Calculated properties

Calculations on the Cu–Lu complex (Cu_{i}–Lu_{Hf}) in monoclinic HfO2 (P21/c) (charge +1, spin 1/2, about C1 symmetry, nucleus: Hf with 7 O at 2.05 to 2.24 Å and 1 Cu at 2.55 Å, 2.55 Å from the atom with the most spin) with hybrid DFT (HSE06) yield a spin density integrated over the atom's Voronoi cell of -0.006 electrons and a d-orbital spin population in the atom's PAW sphere of -0.005 electrons.

Calculations on the O–Mg complex (O_{i}–Mg_{Si}) in 4H-SiC (4H polytype, charge +1, spin 1/2, on the quasi-cubic site of Si, about C1 symmetry, nucleus: Si with 4 C at 1.86 to 1.90 Å, 1.87 Å from the atom with the most spin) with hybrid DFT (HSE06) yield a spin density integrated over the atom's Voronoi cell of 0.004 electrons, an integrated s spin density inside the atomic PAW sphere of -0.003 electrons, a site-projected net spin of p character (PAW sphere) of -0.008 electrons and a d-orbital spin population in the atom's PAW sphere of 0.010 electrons.

With DD-PBE0 on HSE06 geometries, we obtain for the Y–Hf complex (YLa–HfLa) in A-type La2O3 (charge 0, spin 1/2, about C1 symmetry, nucleus: La with 7 O at 2.37 to 3.14 Å, with the most spin) a spin density integrated over the atom's Voronoi cell of 0.136 electrons.

Calculations on an Os-on-Zn substitution (OsZn) in wurtzite ZnO (P63mc) (charge +1, spin 3/2, about Cs symmetry, nucleus: O with 3 Zn at 1.95 to 2.07 Å and 1 Os at 1.96 Å, 1.96 Å from the atom with the most spin, mean of 2 alike) with r2SCAN on HSE06 geometries (remark: the ground state is unsure) yield a spin density integrated over the atom's Voronoi cell of 0.199 electrons.

With r2SCAN on HSE06 geometries, we obtain for the P–P complex (PSi–PGe) in zinc-blende Si0.5Ge0.5 (an ordered alloy, charge +1, spin 1/2, about C3v symmetry, nucleus: Si with 4 Ge at 2.39 to 2.40 Å, 3.87 Å from the atom with the most spin, mean of 3 alike) a spin density integrated over the atom's Voronoi cell of 0.020 electrons.

Calculations on the S–C complex (SGe–CGe) in diamond-cubic Ge (Fd-3m) (at the measured lattice, charge +1, spin 1/2, about C3v symmetry, nucleus: Ge with 4 Ge at 2.45 Å, 5.76 Å from the atom with the most spin, mean of 3 alike) with PBEsol on HSE06 geometries yield a spin density integrated over the atom's Voronoi cell of 0.013 electrons.

With hybrid DFT (HSE06), we obtain for Sn on Y's site in cubic Y2O3 (Ia-3) (charge 0, spin 1/2, on the Y site with 6 O at a mean 2.28 Å, about S6 symmetry, nucleus: Sn with 6 O at 2.27 to 2.28 Å, part of the defect and with the most spin) (remark: this charge is never the stable one) a spin density integrated over the atom's Voronoi cell of 0.347 electrons, an integrated s spin density inside the atomic PAW sphere of 0.487 electrons and a site-projected net spin of p character (PAW sphere) of -0.005 electrons.

Calculations on the vacancy–Mg complex (VP–MgGa) in cubic GaP (charge +1, spin 1/2, about C3v symmetry, nucleus: Ga with 4 P at 2.36 to 2.39 Å, 3.67 Å from the atom with the most spin, mean of 3 alike) with hybrid DFT (HSE06) (remark: this charge is never the stable one) yield a spin density integrated over the atom's Voronoi cell of 0.005 electrons, an integrated s spin density inside the atomic PAW sphere of 0.001 electrons, a site-projected net spin of p character (PAW sphere) of 0.003 electrons and a d-orbital spin population in the atom's PAW sphere of 0.002 electrons.

Calculations on Te on O's site in monoclinic ZrO2 (P21/c) (charge -1, spin 1/2, on the O site with 3 Zr at a mean 2.09 Å, about C1 symmetry, nucleus: Zr with 7 O at 2.06 to 2.26 Å, 3.22 Å from the atom with the most spin) with hybrid DFT (HSE06) yield a spin density integrated over the atom's Voronoi cell of 0.043 electrons, an integrated s spin density inside the atomic PAW sphere of 0.003 electrons, a d-orbital spin population in the atom's PAW sphere of 0.033 electrons and a f-orbital spin population in the atom's PAW sphere of 0.001 electrons.

Calculations on the H–Al complex (H_{i}–Al_{Hf}) in ordered Hf0.5Zr0.5O2 (Pc) (polar orthorhombic phase, Hf and Zr in alternate (001) planes, charge -1, spin 1/2, about C1 symmetry, nucleus: Zr with 7 O at 2.07 to 2.25 Å, 3.54 Å from the atom with the most spin) with r2SCAN on HSE06 geometries (remark: this charge is never the stable one) yield a spin density integrated over the atom's Voronoi cell of 0.032 electrons.

With hybrid DFT (HSE06), we obtain for Ir on Ga's site in zinc-blende GaAs (F-43m) (charge 0, spin 1, about Cs symmetry, nucleus: Ir with 4 As at 2.38 to 2.41 Å, part of the defect and with the most spin) (remark: the ground state is unsure) a spin density integrated over the atom's Voronoi cell of 0.944 electrons, an integrated s spin density inside the atomic PAW sphere of 0.043 electrons, a site-projected net spin of p character (PAW sphere) of 0.029 electrons, a d-orbital spin population in the atom's PAW sphere of 0.685 electrons and a f-orbital spin population in the atom's PAW sphere of -0.001 electrons.

With PBEsol on HSE06 geometries, we obtain for copper substituting for boron in c-BN (charge -1, spin 1/2, about Cs symmetry, nucleus: Cu with 4 N at 1.81 to 1.82 Å, part of the defect and with the most spin) a spin density integrated over the atom's Voronoi cell of 0.441 electrons.

With r2SCAN on HSE06 geometries, we obtain for a substitutional S dopant (SSi) in diamond cubic Si (Fd-3m) (charge +1, spin 1/2, about Td symmetry, nucleus: Si with 3 Si at 2.34 Å and 1 S at 2.44 Å, with the most spin, mean of 4 alike) a spin density integrated over the atom's Voronoi cell of 0.114 electrons.

With r2SCAN on HSE06 geometries, we obtain for Ir in an interstitial position (Ir_{i}) in β-Si3N4 (P63/m) (charge 0, spin 1/2, about C1 symmetry, nucleus: Si with 4 N at 1.73 to 1.75 Å, 3.18 Å from the atom with the most spin) a spin density integrated over the atom's Voronoi cell of 0.000 electrons.

Calculations on a Co-on-Al substitution (CoAl) in wurtzite AlN (charge +1, spin 5/2, about C3v symmetry, nucleus: Co with 4 N at 1.90 Å, part of the defect and with the most spin) with r2SCAN on HSE06 geometries yield a spin density integrated over the atom's Voronoi cell of 3.060 electrons.

With r2SCAN on HSE06 geometries, we obtain for a Cu-on-Mg substitution (CuMg) in rock-salt MgO (charge +1, spin 1, about Oh symmetry, nucleus: Mg with 6 O at 2.08 to 2.11 Å, 2.98 Å from the atom with the most spin, mean of 12 alike) a spin density integrated over the atom's Voronoi cell of -0.002 electrons.